Simulation summary

According to r2SCAN, zirconium(III) nitride in Fm-3m, cubic (in shear on (111) along [-1-12], other stresses relaxed) (remark: this method missed its lab check; in r2SCAN an instability sets in before the peak) has a theoretical shear strength at the first true-stress peak of 26.4 GPa and an ideal-strength-to-shear-modulus ratio of 0.154. According to RPBE, niobium(III) nitride in Fm-3m, cubic (under a constant hydrostatic pressure of 4 GPa, in shear on (110) along [1-10], other stresses relaxed, stress and strain counted from the hydrostatic state) (remark: not checked against measurements; in r2SCAN the structure is unstable, or nearly so, even before it's strained; earlier instabilities weren't tested) has a theoretical shear strength at the first true-stress peak of 24.2 GPa and a critical engineering shear strain at the stress peak of 17.5 %. According to RPBE, an ordered alloy with Cd on 1 of 8 Ga sites in GaAs in F-43m (neutral Ga7CdAs8 cell of symmetry F-43m, in shear on (111) along [11-2], other stresses relaxed) (remark: not checked against measurements; earlier instabilities weren't tested) has a theoretical shear strength at the first true-stress peak of 4.61 GPa, a critical engineering shear strain at the stress peak of 35 % and a change in ideal shear strength relative to the pure host of -13.1 %. At the HSE06 on r2SCAN geometries level, indium sesquioxide in Ia-3, cubic (bixbyite-type structure, in shear on (011) along [1-11], other stresses relaxed) (remark: the same calculation in r2SCAN missed its lab check; earlier instabilities weren't tested) shows an estimated ideal shear strength (ISS) at the peak strain from r2SCAN of 12.5 GPa.